According to B3LYP-D4/C-PCM with no outer waters, aqueous [Ag(C3H2O4)2]³⁻ (linear, singlet, ligand bound by 2 carboxyl O; ligand, in any protonation state: malonate) has a vibrational zero-point energy of 277.0 kJ mol⁻¹ and a CN_Ag of 2.
According to B3LYP-D4/C-PCM with no outer waters, [Ge(C2O4)3]2- (solvent: water) (octahedral, singlet, ligand bound by 6 carboxyl O; ligand, in any protonation state: oxalate) has a vibrational zero-point energy of 214.9 kJ mol⁻¹ and a CN_Ge of 6.